HSE06 predicts that the (010) surface plane of Fe2Pt2Pd5 [C2/m] (film thickness 7.6 Å) (remark: doubtful: the cells may be in different spin or electronic states, so their differences needn't come from the stated change) has an electron work function of 4.80 eV.